First-principles data

GaAl2BN4 (space group I-42m, No. 121), (001) in-plane biaxial strain of -1% / HSE / calculated smallest direct gap: 4.436 eV
HfPdGe (space group F-43m, No. 216) / HSE / calculated smallest direct gap: 2.048 eV